Computed values

* rutile TiO2, Al–H complex (Al_{Ti}–H_{i}), C1-symmetric defect with net charge 0: PBEsol at r2SCAN's lattice (remark: the perfect host has unstable modes in r2SCAN) d(H–O) at the defect 0.993 Å, H...O separation between the hydrogen of the defect and the closest acceptor it points towards 2.093 Å, mean Al–O distance (defect Al to 6 O neighbours) 1.926 Å
* a-In-Zn-O (cation ratio In:Zn = 1:3), O atom (neighbours Zn at 1.87 Å (which has 4 O), Zn at 1.88 Å (4 O), Zn at 1.93 Å (4 O); 2.94 Å from the defect) at an O vacancy (charge 0; the missing O was bonded to 2 In and 1 Zn; nearest metals In at 2.0 Å, In at 2.1 Å, Zn at 2.6 Å, Zn at 2.8 Å and Zn at 3.4 Å): LAK with a full core hole on r2SCAN geometries (remark: such values missed their lab check; a learned potential made the glass; it may ionize in a larger cell) oxygen K-edge absorption threshold shift ΔE relative to the same atom in the absence of the defect -0.20 eV, change in oxygen K-edge X-ray absorption centroid energy from that of the same atom without the defect 0.05 eV
* cluster of 2 Nb atoms on the bare InP(110) surface, putative global minimum, including any reaction with the surface: PBEsol (remark: the same calculation in r2SCAN+rVV10 missed its lab check; may include a change of the surface itself; an atom lies within the surface; the lowest form lies wholly beneath the top layer; it reacts with the surface, and a lower structure may well be missing) energy released per atom when isolated adatoms aggregate into the cluster (positive if exothermic) 0.59 eV
* monoclinic HfO2, S–Ta complex (S_{O}–Ta_{Hf}), charge -1, spin 1, on the O site with 3 Hf at a mean 2.08 Å, about C1 symmetry, nucleus: S with 1 Ta at 2.33 Å, 3 Hf at 2.37 to 3.07 Å and 1 O at 2.68 Å, part of the defect, 2.33 Å from the atom with the most spin: PBEsol on HSE06 geometries CQ(³³S) -7.17 MHz, Voronoi spin population of the atom 0.065 electrons
* (101) surface of α-cristobalite SiO2 with 4.9 Q³ silanols per nm², reaction O-AlCl2* + N2H4 → O-AlCl(NHNH2)* + HCl (co-reactant's ligand exchange; following O-H* + AlCl3 → O-AlCl2* + HCl; the grafted Al is bonded to one O and one OH of the surface), A_cell = 1.63 nm²: HSE06-D3(BJ)//r2SCAN+rVV10 with a ωB97M-V cluster correction (remark: not checked against measurements) net energy change from isolated reactants to isolated products 0.65 eV
* aqueous cleavage of the Si-O bond of Si(OSiH3)2(O⁻)-OSiH3 (a cluster model of SiO2 in an alkali) by H3PO4, 3 added explicit waters, c(etchant) = 1 mol/L, along the associative path: r2SCAN-D4/SMD//B3LYP-D4 (remark: this method missed its lab check) Gibbs free energy barrier at 25 °C (largest rise from the reactants or any preceding minimum) 56.9 kJ mol⁻¹, log10 k (Eyring, per bond, k in s⁻¹, 25 °C, 1 M etchant) 2.8
* monoclinic Ga2O3, Zr–O complex (Zr_{Ga}–O_{i}), charge 0, spin 1/2, on the Ga site with 6 O at a mean 2.00 Å, about C1 symmetry, nucleus: Ga with 4 O at 1.83 to 1.89 Å, 2.38 Å from the atom with the most spin: DD-PBE0 on HSE06 geometries (remark: this charge is never the stable one; the isotropic part lacks core polarization) A_iso(⁶⁹Ga) -42.7 MHz, ⁶⁹Ga anisotropic hyperfine parameter b (A∥ = a + 2b) -1.21 MHz
* zinc blende GaN co-doped with 12.5% Mg and 4.17% W on the cation sites, zero external stress, random alloy modelled by one Ga40Mg6W2N48 SQS: HSE06 on r2SCAN+rVV10 geometries (remark: this method missed its lab check) calculated band gap Eg (counting any defect levels) 2.07 eV
* Cl/Si(100)-(2×1) (two Cl per dimer, one on each atom), one impact of a neutral 25 eV Ne atom, normal incidence aimed 1.91 Å from one Si and 0.14 Å from another, these lying 1.2 Å and 2.5 Å below the top respectively, slab at 0 K, at F_max on the projectile: r²SCAN (remark: not checked against measurements; one trajectory, not a mean) potential energy change ΔE_pot from the resting slab and far-off projectile 16.19 eV
* aqueous conversion of [Hg(C3H4N2)2(H2O)2]²⁺ (distorted seesaw, singlet, ligand bound by 2 ring N, protonated at ring N ×2) to [Hg(C3H4N2)2]²⁺ (linear, singlet, ligand bound by 2 ring N, protonated at ring N ×2), balanced by liquid water; ligand, in any protonation state: pyrazole: PBE0-D3(BJ)/SMD//B3LYP-D4 with no outer waters (remark: not checked against measurements) standard Gibbs energy change (ΔG°, 25 °C) 7.6 kJ mol⁻¹
* substitutional W on an Ga site near the amorphous HfO2/amorphous InGa3Zn2O8 interface, a-InGa3Zn2O8 side, 0.9 Å from interface 2, site with 4 O nearest neighbors: TASK (remark: one site in one model; a charge may be bound only by the small cell) effective U for charge state 0 0.93 eV
* adsorbate-free Ru (0001) facet, C atom (bonded to 2 H, C and P) of intact adsorbed BuPO3H2, areal coverage of 0.63 per square nanometer: RPBE ΔSCF on r2SCAN+rVV10 geometries (remark: its lab check passed, but had no case like this) C 1s binding energy (referenced to the Fermi level, calibrated to one measured line) 285.01 eV
* Zn on the Ti sublattice at the (113) twin in C54 TiSi2, coverage of 2.79 solute atoms per nm², with c the longest axis and a the shortest: PBEsol + Landauer transport (remark: the same calculation in r2SCAN missed its lab check on pure metals' clean boundaries; may not be converged) excess specific resistance relative to the clean boundary 0.24 fΩ m², specific resistance (resistance × area) 1.89 fΩ m², mean reflection coefficient for electrons 53.2 %, G/A (Landauer) 0.2807 ×10¹⁵ S/m²
* AlN, Ca–Ga complex (Ca_{Al}–Ga_{Al}), charge 0, spin 1/2, about C1 symmetry, nucleus: Al with 4 N at 1.86 to 1.93 Å, 1.93 Å from the atom with the most spin: r2SCAN on HSE06 geometries (remark: the isotropic part lacks core polarization) isotropic hyperfine parameter a for ²⁷Al -21.5 MHz, ²⁷Al anisotropic hyperfine constant b (A∥ = a + 2b) 0.69 MHz
* monoclinic-phase ZrO2 (-111), bare prior to replacing O with 2 F (3.0 per square nanometre), recoil ejection of Zr from the surface, kick along the outward normal to the Zr atom, which has 4 Zr-O and 3 Zr-F bonds to the surface and lies 1.76 Å below the highest atom, 1.33 nm² cell at 0 K, one trajectory after a recoil of 20.15 eV, the departing fragment being the kicked atoms with any ligands that hung on them, less any that have broken away: r2SCAN molecular dynamics restoring force on the departing fragment at 8.31 fs 6.32 eV/Å, restoring force on the departing fragment at 17.41 fs 6.90 eV/Å, restoring force on the departing fragment at 25.9 fs 7.30 eV/Å, restoring force on the departing fragment at 37.77 fs 8.54 eV/Å, restoring force on the departing fragment at 54.16 fs 6.09 eV/Å, restoring force on the departing fragment at 77.91 fs 3.67 eV/Å
* adsorbate-free GaAs(001)-β2(2×4), reaction Sb(CH3)3(g) → Sb(CH3)2* + CH3* (dissociative adsorption) at the two atoms of one dimer (bare As and bare As), at a top dimer, A_cell = 2.55 nm²: r2SCAN+rVV10 new Sb-As bond length in the product 2.65 Å, new C-As bond length in the product 2.01 Å
* a single Mo adatom at a close-packed step of Pt(100): PBEsol (remark: the same calculation in r2SCAN+rVV10 missed its lab check on metal adatoms; the adatom is metastable, as it's lower once it enters or rearranges the surface; functionals disagree on its spin) adatom adsorption energy at the lower step edge, referenced to the isolated atom (negative if bound) -6.947 eV
* MgZn7Se8 in F-43m, interstitial Pd, an ordered alloy: r²SCAN Q_Bader(Pd), q = +2 0.28 e, Q_Bader(Pd), q = +1 0.12 e, Q_Bader(Pd), q = 0 -0.21 e
* W diffusion along the bcc-Mo Σ13 (510)[001] symmetrical tilt grain boundary: RPBE (remark: the same calculation in r2SCAN missed its lab check) sum of migration energy along [001] and any defect formation energy 2.44 eV, sum of migration energy along [1-50] and any defect formation energy 3.96 eV
* ordered Mg0.25Zn0.75Se in P-43m, No. 215, substitutional B impurity at the Mg site (B_{Mg}), ordered alloy: r2SCAN with HSE06 band edges + a hydrogenic model with r2SCAN's band mass (remark: the host's gap may be too narrow; this method missed its lab check) (0/+1) defect level above the top of the valence band 2.61 eV, donor ionization energy (0/+1) 0.03 eV
* Cu in Fm-3m, No. 225, Ni_Cu–S_Cu defect pair, periodic simulation cell of 108 sites: r²SCAN (remark: this method missed its lab check on indium's pairs in Cu and Ag) binding energy (most stable structure identified, positive for attraction and negative for repulsion) 0.124 eV
* Al(N(CH3)2)3 adsorbed on Al/Ni-terminated NiAl(110) precovered with 3.0 (Cp) per nm², slab cell with a surface area of 1.64 nm²: r2SCAN+rVV10//rev-vdW-DF2 (remark: the same calculation in rev-vdW-DF2 missed its lab check on clean surfaces; it binds differently on the clean surface) change in adsorbate binding energy from the clean surface (positive = weakened, negative = strengthened) 1.86 eV
* beta-Si3N4 (0001) (clean surface), surface Si atom (bonded to 4 N; 0.6 Å below the adsorbate-free surface's top heavy atom) beside reacted SF6 (split into F2S (on N) and 4 × F (on Si)), areal coverage of 0.67 per square nanometer: r2SCAN on r2SCAN+rVV10 geometries (remark: the surface is metastable, as it has a lower form; other products may be lower) ground-state Bader charge of Si 2.95 e, Bader charge on core-ionised Si, counting the hole's positive charge 2.62 e
* amorphous In-Ga-Zn oxide (In:Ga:Zn = 3:1:1), O atom (bonded to 1 In, 1 Ga and 2 Zn; 2.93 Å from the defect) at an O vacancy with one H 4.0 Å away (charge -1; as H on metal; the missing O was bonded to 2 In and 2 Zn; the metals nearest to the vacant site are Ga at 1.6 Å, In at 1.6 Å, Zn at 2.1 Å, Ga at 3.2 Å and Zn at 3.4 Å): r²SCAN (remark: such values missed their lab check; a learned potential made the glass; it may ionize in a larger cell; metals trap two of the electrons, and in HSE06 such forms are almost never as stable as charge +1; the sign means little, as η is near 1) ¹⁷O quadrupolar coupling constant C_Q 2.56 MHz, EFG tensor asymmetry 0.94
* NH2 adsorbed on F-precovered Ir(211) with 12.8 F atoms per nm², slab cell with a surface area of 1.09 nm²: r2SCAN+rVV10//rev-vdW-DF2 (remark: the same calculation in rev-vdW-DF2 missed its lab check on clean surfaces; the layer rearranges into a higher form than its reference, and a lower one may exist) formation energy w.r.t. NH3(g) + H2(g) -1.07 eV, change in adsorbate binding energy from the clean surface (positive = weakened, negative = strengthened) 0.36 eV
* NiSi2 in Fm-3m, Ag migration by the vacancy mechanism, starting from Ag on Ni's site and a vacancy of Ni, whose lowest pair has Ag moved to Si's site: r²SCAN Bader charge of Ag in the lowest-energy configuration -0.17 e, local magnetic moment on Ag in the most stable configuration 0 Bohr magnetons, relaxation volume Ω_rel of the lowest-energy state 6.0 Å3, shortest Ag-Si distance in the lowest-energy state 2.52 Å, shortest Ag-Ni distance in the lowest-energy state 2.58 Å
* θ-Al2O3 in C2/m, No. 12, N–H complex (N_{O}–H_{i}), lowest-energy configuration for each charge state: DD-r2SCAN (remark: the pair may not be bound; its two charges lie on unlike sites or axes; not checked against measurements) (0/+2) defect level above the top of the valence band 1.75 eV, ∂(ε(+2/0) − E_VBM)/∂P -9 meV/GPa, pressure coefficient of EC − ε(+2/0) 54 meV/GPa
* bare 4H-SiC(11-20), recoil ejection of C from the surface, kick along the outward normal to the C atom, which has 4 C-Si bonds to the surface and lies 1.56 Å below the highest atom, 1.07 nm² cell at 0 K: r2SCAN molecular dynamics (remark: not checked against measurements; it probably has to squeeze past another atom; a weaker kick sends it skimming sideways, and might free it in the end) threshold recoil energy Eth 17.3 eV, Eth(recoil)/E_removal(frozen atoms) 1.46
* NaCl-type GaN with Cr substituting 25% of the cations, zero external stress, random alloy modelled by one Ga36Cr12N48 SQS: r2SCAN+rVV10 (remark: this method missed its lab check; a structure has almost no gap, so the k-mesh may be too coarse; an electronic state is unsure) ΔE vs. wurtzite (B4) 352.5 meV per formula unit
* gas-phase reaction TiF(OMe)3 → Ti(OMe)3 + F: a collision-limit estimate on r2SCAN-D4//PBE0-D3(BJ) (remark: not checked against measurements) log10 of the upper-bound first-order rate constant (s⁻¹) in the high-pressure limit at 200 °C -46.8, log10 of the upper-bound first-order rate constant (s⁻¹) in the high-pressure limit at 300 °C -35.5, log10 of the upper-bound first-order rate constant (s⁻¹) in the high-pressure limit at 400 °C -27.5
* SiH3N(CH3)2(ads) → SiH2N(CH3)2(ads) + H(ads) on Si-terminated IrSi(011), axes b < a < c, at an Cl precoverage of 7.6 nm⁻², slab cell with a surface area of 1.57 nm²: RPBE//rev-vdW-DF2 (remark: the layer rearranges into a higher form than its reference, and a lower one may exist; it binds differently on the clean surface; the clean surface's value is doubtful) transition-state destabilisation relative to the clean surface, both energies referenced to the gas (positive = less stable) 2.42 eV
* bare Co(0001), reaction SiMe3(NMe2) → SiMe3* + NMe2* (dissociative adsorption), 0.84 nm² cell: RPBE//r2SCAN+rVV10 (remark: not checked against measurements) precursor-state adsorption energy before reaction (negative = bound) 0.66 eV, reaction energy relative to the separated reactants 1.00 eV